crystal & symmetry & case & theory & result \\
\hline
orthorhombic ZnSn2CdO4 & #65 & - & SevenNet-0 (machine-learned potential) & lowest ω_opt(Γ) (< 0 if imaginary) -244.7 1/cm \\
cubic CoRb3H6 & #225 & ε_biax = -1.2% in the (111) plane & B1WC & calculated smallest direct gap 3.919 eV; median optical transition energy E_med 8.969 eV \\
Sn2HfO4 & P42/mbc & - & MACE-MPA-0 (machine-learned potential) & bulk modulus 55 GPa \\
hexagonal Hf7P3 & #186 & - & r²SCAN+SOC & DOS within ~0.4 eV of EF 0.740 states/eV per atom \\